{"compound": "Pd7GaAs2Te2", "space_group": "I4/mmm, No. 139", "system": "I atom occupying a Te lattice site (ITe), 1 in 4", "method": "AM05", "remark": "doubtful: it includes the strain energy of another functional's geometry", "ΔE_sub [eV]": 0.36}
{"compound": "TiRu2Ni2Al3", "space_group": "Cm, No. 8", "system": "Sc atom occupying a Ti lattice site (ScTi), 1 in 4", "method": "HSE06", "ΔE_sub [eV]": 0.08}
{"compound": "H6AlO4I", "space_group": "C2/c, No. 15", "system": "Sn atom occupying an Al lattice site (SnAl), 1 in 4", "method": "HSE06", "ΔE_sub [eV]": 5.98}
{"compound": "stannite Cu2CdSnTe4", "system": "Ca atom occupying a Cd lattice site (CaCd), 1 in 4", "method": "r2SCAN+SOC", "remark": "doubtful: it includes the strain energy of another functional's geometry", "ΔE_sub [eV]": -1.79}
{"compound": "YAuAl", "space_group": "Pnma, No. 62", "system": "Pt atom occupying an Au lattice site (PtAu), 1 in 8", "method": "LDA", "remark": "doubtful: it includes the strain energy of another functional's geometry", "ΔE_sub [eV]": -0.77}
{"compound": "W3S4Te2", "space_group": "Cm, No. 8", "system": "Mo atom occupying a W lattice site (MoW) (next to 5 S and 1 Te), 1 in 9", "method": "optB88-vdW", "remark": "doubtful: it includes the strain energy of another functional's geometry", "ΔE_sub [eV]": -0.27}
{"compound": "inverse perovskite Ca3SnO", "system": "Te atom occupying a Sn lattice site (TeSn), 1 in 7", "method": "HSE06", "remark": "doubtful: it includes the strain energy of another functional's geometry", "ΔE_sub [eV]": 0.60}
{"compound": "Sc4In2AlN7", "space_group": "C2/m, No. 12", "system": "Pb atom occupying a Sc lattice site (PbSc) (site 2 of 2), 1 in 8", "method": "r2SCAN", "ΔE_sub [eV]": 7.64}